r2SCAN meta-GGA run on GeV2O4 (Fd-3m) finished: ρ = 5.35 g/cm^3, cohesive energy of the solid = 5.65 eV/atom
r2SCAN meta-GGA run on Mo2Au2CO2 (R-3m) finished: cell volume per atom = 12.9 Å³/atom
GGA-PBEsol run on K2Nb3Se6 (P63/mcm), (0001) surface finished: γ_surf = 0.31 J m⁻²
HSE06 hybrid DFT run on wurtzite-derived ZnSiN2 finished: calculated VBM–CBM gap = 4.91 eV
r2SCAN meta-GGA run on MgIr2Al (P4/mmm) finished: heat of formation = -0.77 eV/atom
HSE06 hybrid DFT run on Rb3LiZn2Mo4O16 (I-42d) finished: calculated smallest direct band-gap energy E_g,dir = 5.67 eV
r2SCAN+rVV10 run on Pb2Sb3O9Br (P-3), (0001) surface finished: ionization energy (IE) calculated with a semilocal XC functional = 7.28 eV, EA (semi-local DFT) = 4.98 eV
r2SCAN meta-GGA run on ScTiW2 (P4/nmm) finished: cell volume per atom = 18.3 Å³/atom
r2SCAN+rVV10 run on In2Se3 (Cm) finished: calculated smallest direct band-gap energy E_g,dir = 0.95 eV; vs measured: In2Se3 (phase not stated): smallest direct gap = 1.42 eV (direct)
r2SCAN meta-GGA run on Cr8Ni3Al (C2/m) finished: heat of formation = -0.05 eV/atom
DD-r2SCANH with spin-orbit coupling run on Cd2ZnPSCl (Cc) finished: calculated VBM–CBM gap = 2.57 eV
r2SCAN meta-GGA run on BeCN2 (P-3c1) finished: net magnetic moment μ = 0.00 μB/atom
r2SCAN meta-GGA run on orthorhombic CaMoO3, (010) slab finished: γ_surf = 1.33 J m⁻²
r2SCAN+rVV10 run on CaZr3N4 (Pm-3m) finished: ρ = 6.23 g/cm^3, formation energy with respect to competing phases = 59 meV atom⁻¹, cohesive energy of the solid = 6.79 eV/atom, electronic density of states at the Fermi level N(E_F) = 0.20 per eV per atom
GGA-PBEsol run on CsTh2Te3 (P-3m1) finished: cell volume per atom = 36.2 Å³/atom
r2SCAN meta-GGA run on Ta6PdTe (Cmcm) finished: bulk modulus K = 141 GPa
r2SCAN+U+rVV10 run on paramelaconite (Cu4O3) finished: bulk modulus K = 142 GPa
r2SCAN meta-GGA run on MnFe6Si (Pm-3), (201) surface finished: work function φ = 4.22 eV
r2SCAN+rVV10 run on CsScTeSe (P-3m1) finished: heat of formation = -1.65 eV/atom
r2SCAN meta-GGA run on Mn8Si2B3 (Pmmn) finished: ρ = 6.23 g/cm^3, formation energy with respect to competing phases = 65 meV atom⁻¹, cohesive energy of the solid = 4.45 eV/atom, electronic density of states at the Fermi level N(E_F) = 0.37 per eV per atom
r2SCAN meta-GGA run on Na8GaAl4HSi6BO26F (P1) finished: cell volume per atom = 13.4 Å³/atom
r2SCAN meta-GGA run on HfTi2AlN (Cmcm) finished: bulk modulus K = 155 GPa
r2SCAN meta-GGA run on V4Ir (I4/m) finished: bulk modulus K = 241 GPa
r2SCAN meta-GGA run on Cr4V16AsTe15 (Pm) finished: maximum local magnetic moment = 2.98 Bohr magnetons, magnetic polarization J = 0.01 T, unsigned degree of spin polarisation at E_F = 16 %